Computed values

Al(acac)I adsorbed on Al/Cu-terminated η2-CuAl(001) (axes b < c < a), acac: acetylacetonate by rev-vdW-DF2 → shortest Al-Cu distance (adsorbate Al, surface Cu) 2.36 Å, shortest aluminum-aluminum bond from adsorbate to surface 2.83 Å, shortest O-Al distance (adsorbate O, surface Al) 1.88 Å, shortest C-Al distance (adsorbate C, surface Al) 2.11 Å, maximum C–C bond distance in the adsorbate 1.52 Å, max. Al-O bond length (adsorbate) 1.86 Å